{"compound": "HfO2", "space_group": "Pca21", "system": "vacancy of Hf, net spin 0 μB at charge -2 and 1 μB at charge -3, in a metastable form at charge -2", "method": "HSE06", "remark": "a lower electronic state was found; one charge is never the lowest (negative U); one vibration describes it poorly; such values missed their lab check", "Huang Rhys factor (charge -2, from the geometry of charge -3)": 59, "effective phonon energy (charge -2, along the -2/-3 configuration coordinate) [meV]": 35, "Huang Rhys factor (charge -3, from the geometry of charge -2)": 190, "effective phonon energy (charge -3, along the -2/-3 configuration coordinate) [meV]": 24}
{"compound": "beta-Si3N4", "space_group": "P63/m", "system": "interstitial Ag, net spin 0 μB at charge -1 and 1 μB at charge -2", "method": "HISS", "remark": "one charge is never the lowest (negative U); one vibration describes it poorly; from an extrapolated curve; such values missed their lab check", "Huang Rhys factor (charge -2, from the geometry of charge -1)": 55}
{"compound": "low quartz (silica)", "system": "interstitial C atom, net magnetization 0 μB (q = +2), 1 μB (q = +1)", "method": "HISS", "remark": "the same atoms are lower as another defect; one charge is never the lowest (negative U); one vibration describes it poorly; such values missed their lab check", "Huang Rhys factor (charge +2, from the geometry of charge +1)": 72, "effective phonon energy (charge +2, along the +2/+1 configuration coordinate) [meV]": 59, "Huang Rhys factor (charge +1, from the geometry of charge +2)": 45, "effective phonon energy (charge +1, along the +2/+1 configuration coordinate) [meV]": 49}
{"compound": "c-silicon", "system": "Au–H defect pair (Au_Si–H_i), net magnetization 2 μB (q = 0), 1 μB (q = -1)", "method": "r2SCAN", "remark": "the spin is unsure; one vibration describes it poorly; such values missed their lab check", "Huang Rhys factor (charge 0, from the geometry of charge -1)": 6.3, "effective phonon energy (charge 0, along the 0/-1 configuration coordinate) [meV]": 22, "Huang Rhys factor (charge -1, from the geometry of charge 0)": 8.4, "effective phonon energy (charge -1, along the 0/-1 configuration coordinate) [meV]": 15, "emission width at 0 K (electron capture at charge 0) [eV]": 0.05, "emission width at 0 K (hole capture at charge -1) [eV]": 0.05}
{"compound": "InGaZnO4", "space_group": "P2/m", "system": "vacancy of O, with its cations ordered, on the O site with 3 In + 1 Zn neighbours at a mean 2.12 Å, net spin 1 μB at charge +1 and 0 μB at charge 0, in a metastable form at charge 0", "method": "r2SCAN", "remark": "one charge is never the lowest (negative U); one vibration describes it poorly; such values missed their lab check", "Huang Rhys factor (charge +1, from the geometry of charge 0)": 50, "effective phonon energy (charge +1, along the +1/0 configuration coordinate) [meV]": 18, "Huang Rhys factor (charge 0, from the geometry of charge +1)": 33, "effective phonon energy (charge 0, along the +1/0 configuration coordinate) [meV]": 17}
{"compound": "4H-SiC", "space_group": "P63mc", "system": "Be on C's site, on the quasi-cubic site of C, net spin 2 μB at charge +2 and 3 μB at charge +1, in a metastable form at charge +2", "method": "HSE06", "remark": "it has rearranged away from the named sites; one charge is never the lowest (negative U); one vibration describes it poorly; such values missed their lab check", "Huang Rhys factor (charge +2, from the geometry of charge +1)": 20, "effective phonon energy (charge +2, along the +2/+1 configuration coordinate) [meV]": 51, "Huang Rhys factor (charge +1, from the geometry of charge +2)": 15, "effective phonon energy (charge +1, along the +2/+1 configuration coordinate) [meV]": 75, "emission width at 0 K (electron capture at charge +2) [eV]": 0.29}